Computed values

1. LaZnAl (space group C2/m), neutral Al vacancy, 24-atom cell, from the pure elements: PBEsol formation enthalpy 1.83 eV
2. Sc-Rh-Pd compound Sc4RhPd3 (space group P4/mmm), (110) slab, t_film = 4.5 Å: r2SCAN mean NN distance 2.647 angstrom, distance between the top and bottom atomic planes of the slab 2.362 angstrom, shortest interatomic distance d_min 2.606 angstrom